Crystal; Case; Method; Remark; Lower limit of the common logarithm of the Ru(0001)-to-InGaZnO4 uptake-rate ratio at 150 °C; Lower limit of the common logarithm of the Ru(0001)-to-InGaZnO4 uptake-rate ratio at 250 °C; Lower limit of the common logarithm of the Ru(0001)-to-InGaZnO4 uptake-rate ratio at 350 °C; Upper limit of the common logarithm of the uptake rate on Ru(0001) divided by that on InGaZnO4, 150 °C; Upper limit of the common logarithm of the uptake rate on Ru(0001) divided by that on InGaZnO4, 250 °C; Upper limit of the common logarithm of the uptake rate on Ru(0001) divided by that on InGaZnO4, 350 °C
clean Ru(0001) surface versus an a-InGaZnO4 surface with 6.9 OH groups per nm²; initial uptake of tricarbonyl(trimethylenemethane)ruthenium with no inhibitor, p_precursor = 10 Pa; transition-state theory on optB88-vdW//r2SCAN+rVV10 (no better than guessing on published processes); "r2SCAN+rVV10 missed its lab check on sticking probabilities; first steps on ideal surfaces, not a film's selectivity; one patch of a glass that a learned potential made; the limits are for a further step that takes 1 s or no time; the slab has a lower form; this approach missed its lab check on selectivity; uptake on InGaZnO4 may be too low; uptake on Ru(0001) may be too high"; 7.4; 6.9; 6.5; 8.6; 10.3; 9.8